Calculated properties

crystal	symmetry	case	method	energy of substitution [eV]
monoclinic Hf2Zr2NbN5	C2	Na substitutional on Zr (site 1 of 2), substitution level 1/6	PBEsol	2.2